Calculated properties

At the hybrid DFT (HSE06) level, In on Al's site near the interface of Al2O3 on As-terminated In0.5Ga0.5As(001) (0.2 Å into the amorphous Al2O3 from interface 1, the upper As-terminated (001) face of In0.5Ga0.5As against Al2O3, at a site bonded to 1 As + 4 O) (remark: one site in one model; one charge is only metastable; the glass itself may hold the carrier; includes a wider rearrangement of the stack; not converged with the cell's size; this method missed its lab check; includes rebonding) shows a vertical level above valence band of In0.5Ga0.5As (charge -1 to -2) of 1.01 eV, a relaxation energy after the vertical transition (charge -1 to -2) of 0.40 eV and a mass-weighted displacement ΔQ between the charge states (-1/-2) of 6.8 amu^½ Å. At the r²SCAN ΔSCF level, Re on Mg's site in MgO (Fm-3m) (charge -1, atom: Mg with 6 O at 1.98 to 2.11 Å, 4.2 Å from the defect) (remark: such values missed their lab check, which had only other elements; the frozen core may make Mg's shifts 10 to 20% too large) shows a core-level Mg 2p binding-energy shift (relative to the perfect crystal) of -0.52 eV, an initial-state part of the Mg 2p shift (relative to the perfect crystal) of -0.47 eV and a final-state (screening) part of the Mg 2p shift (relative to the perfect crystal) of -0.05 eV. According to r²SCAN on HSE06 geometries, Tc on Al's site in α-Al2O3 (R-3c) (charge -1, spin 1/2, about C3 symmetry, nucleus: Tc with 6 O at 2.07 to 2.10 Å, part of the defect and with the most spin) (remark: not checked against measurements) has a quadrupole coupling eQVzz/h of ⁹⁹Tc of -46.0 MHz. At the DFT (r2SCAN) level, Pca2₁ ZrO2 with 12.5% Sc on cation sites, compensated by vacancies on 3.12% of O sites (ε_biax = 0%, (001) film, one Zr28Sc4O62 SQS, monodomain, axes: 1 long, 3 along P (P = 0 in fluorite)) (remark: not checked against measurements) shows an elastic constant C11 of 313 GPa, an elastic constant C22 of 381 GPa, an elastic constant C33 of 394 GPa, an elastic constant C23 of 129 GPa, an elastic constant C13 of 99 GPa and an elastic constant C12 of 128 GPa.